Calculated properties

monoclinic hafnium oxide, calcium hopping between interstitial positions, doubly positive | RPA+ on r²SCAN's orbitals (remark: this method missed its lab check) | E_m in the (-1 0 2) plane 2.42 eV